Calculated properties

r2SCAN+rVV10 gives RbTb2Ag3Te5 (Cmcm) a bulk modulus of 37 GPa.
r2SCAN predicts that ZrTiAl (P63/mmc, hexagonal) has a bulk modulus of 105 GPa.